Simulation summary

r2SCAN+rVV10 run on P-3m1 Ho2O2Se(0001)/P-3m1 Mg3Sb2(0001) stack finished: interface separation energy = 1.16 J m⁻², shortest distance across the interface = 1.97 Å, interfacial dipole shift = -0.70 eV
r2SCAN+rVV10 with HSE06 band edges run on F-43m BN(110)/F-43m InSb(110) interface finished: VBM of BN relative to InSb = -2.67 eV, CBM of BN relative to InSb = 3.03 eV
r2SCAN+rVV10 run on P4/nmm SnO(001)/I41/a CaWO4(001) stack finished: interface separation energy = 0.47 J m⁻², shortest distance across the interface = 3.13 Å, interfacial dipole shift = -0.25 eV
r2SCAN+rVV10 run on P63/mmc BN(0001)/I-42d CuInS2(101) stack finished: interface separation energy = 0.24 J m⁻², shortest distance across the interface = 3.03 Å, interfacial dipole shift = -0.23 eV
r2SCAN+rVV10 with HSE06 band edges run on Ir(111)/layered boron nitride-type BN(0001) finished: E_c − E_F at the interface = 3.81 eV
r2SCAN+rVV10 run on Pmc21 InGaN2(100) [wurtzite (11-20)]/R-3m LiRhO2(0001) stack finished: interface separation energy = 1.49 J m⁻², shortest distance across the interface = 1.92 Å, interfacial dipole shift = 2.18 eV
a dielectric-dependent hybrid+SOC run on β-(Al0.75In0.25)2O3–β-Ga2O3 heterointerface (substrate: β-Al0.75Ga1.25O3(001)) finished: CBM of β-Ga2O3 relative to β-(Al0.75In0.25)2O3 = -0.777 eV, calculated band gap of β-(Al0.75In0.25)2O3 = 6.148 eV, calculated band gap of β-Ga2O3 = 5.210 eV
r2SCAN with hybrid band edges run on GaN with an amorphous Y0.8Ta0.2O1.7 overlayer (remark: a learned potential made the glass; this method failed a lab check: barrier for electrons) finished: electron barrier height = 1.481 eV
r2SCAN with HSE06 band edges run on Ca2N on BP(001) (remark: this method failed its lab check) finished: E_c − E_F at the interface = 1.07 eV, E_F − E_v at the interface = 0.87 eV
r2SCAN+rVV10 with HSE06 band edges run on Ni(111) on ZnO(10−10) (wurtzite structure) finished: E_c − E_F at the interface = 0.35 eV [expt.: Ni on ZnO: Schottky barrier for electrons = 0.613 eV (MBE film on sapphire, I-V)]
r2SCAN+rVV10 run on Co(0001) on Li3PO4(010) (lithiophosphate structure) (remark: this method failed a lab check: a work of adhesion's change between two substrates) finished: work of interfacial separation per unit area = 0.70 J m⁻², adhesion energy W_ad (capped at twice the metal's surface energy) = 0.70 J m⁻², Young–Dupré contact angle = 137 degrees
r2SCAN+rVV10 run on P63/m Nb3Se4(10-10)/I-42d SiO2(001) stack (remark: this method failed a lab check: work of separation) finished: interface separation energy = 1.44 J m⁻²
a dielectric-dependent hybrid+SOC run on β-(Al0.25Ga0.75)2O3–β-Al0.25In0.25Ga1.5O3 heterointerface (substrate: β-(Al0.25Ga0.75)2O3(010)) (remark: this method failed a lab check: barrier for holes) finished: VBM of β-(Al0.25Ga0.75)2O3 relative to β-Al0.25In0.25Ga1.5O3 = -0.003 eV
r²SCAN run on SrTi on amorphous ZrO2 (remark: a learned potential made the glass; this method failed a lab check: effective work function on HfO₂) finished: effective work function = 3.554 eV
r2SCAN+rVV10 run on Ta(110)/Li2O(111) (remark: this method failed a lab check: a work of adhesion's change between two substrates) finished: work of interfacial separation per unit area = 0.54 J m⁻², adhesion energy W_ad (capped at twice the metal's surface energy) = 0.54 J m⁻², Young–Dupré contact angle = 144 degrees
r2SCAN with HSE06 band edges run on ZrW2/GaN(0001) Schottky junction (remark: this method failed its lab check) finished: E_c − E_F at the interface = 1.88 eV, E_F − E_v at the interface = 1.27 eV
r2SCAN+rVV10 with HSE06 band edges run on P4/nmm BiOF(001)/Fm-3m Cs2PtCl6(100) interface finished: VBM of BiOF relative to Cs2PtCl6 = -1.14 eV
r2SCAN+rVV10 with HSE06 band edges run on Pm-3m KMgF3(110)/I-42d ZnCN2(110) interface finished: VBM of KMgF3 relative to ZnCN2 = -3.90 eV, CBM of KMgF3 relative to ZnCN2 = 0.98 eV
r2SCAN+rVV10 with HSE06 band edges run on P-4m2 AlInAs2(001) [zincblende (100)]/Fm-3m GeTe(100) interface finished: VBM of AlInAs2 relative to GeTe = -1.01 eV, CBM of AlInAs2 relative to GeTe = 0.11 eV
r2SCAN with HSE06 band edges run on VB2/AlAs(001) Schottky junction (remark: this method failed its lab check) finished: E_c − E_F at the interface = 1.04 eV, E_F − E_v at the interface = 0.95 eV
r²SCAN run on LaSe/4H-SiC(000-1) Schottky junction finished: areal energy density of the interface = 2.09 J m⁻²
r2SCAN+rVV10 with HSE06 band edges run on P6/mmm LaZn5(0001) on P-3m1 CaZn2P2(0001) (remark: this method failed a lab check: a barrier's change between two metals on one substrate) finished: E_c − E_F at the interface = 0.91 eV, E_F − E_v at the interface = 0.59 eV
r2SCAN+rVV10 run on Fd-3m YRh2(111)/P-3m1 La2O3(0001) stack (remark: this method failed a lab check: work of separation) finished: interface separation energy = 1.61 J m⁻²
r2SCAN+rVV10 with HSE06 band edges run on P3121 Te(10-10)/P4mm BaTiO3(210) interface finished: VBM of Te relative to BaTiO3 = 2.07 eV, CBM of Te relative to BaTiO3 = -0.80 eV
r2SCAN+rVV10 run on Ga2AsP in P-4m2 finished: calculated band gap E_g with spin–orbit coupling (SOC) = 1.37 eV [expt.: GaP0.5As0.5 (alloy, F-43m): band gap = 2.05 eV]
r2SCAN+rVV10 run on Pmc21 InGaN2(100) [wurtzite (11-20)] on I-42d CdGeAs2(100) finished: interface separation energy = 1.52 J m⁻², shortest distance across the interface = 1.86 Å, interfacial dipole shift = 0.11 eV
r2SCAN+rVV10 run on P213 ZrOS(110)/Ia-3d Y3Al5O12(110) stack finished: interface separation energy = 1.83 J m⁻², shortest distance across the interface = 1.84 Å, interfacial dipole shift = 1.32 eV
r2SCAN+rVV10 with HSE06 band edges run on Pnma SrV2O6(001)/Amm2 BaTiO3(010) interface finished: VBM of SrV2O6 relative to BaTiO3 = -0.81 eV, CBM of SrV2O6 relative to BaTiO3 = -0.12 eV
r2SCAN+rVV10 with HSE06 band edges run on Ir(111)/LaOCl(001) finished: E_c − E_F at the interface = 2.28 eV
r2SCAN+rVV10 run on Zn(10-10)–ML h-BN interface finished: vacuum level (VL) shift due to the added sheet = -0.427 eV
r2SCAN+rVV10 run on P-6m2 MoP(0001) on R3m MoS2(0001) (remark: this method failed a lab check: work of separation) finished: interface separation energy = 2.53 J m⁻²
r2SCAN+rVV10 run on monolayer WS2 on Ir(100) finished: work of separation without relaxation = 1.638 J m⁻², interlayer spacing at the contact = 2.259 Å, contact work function = 5.758 eV, vacuum level (VL) shift due to the added sheet = -1.049 eV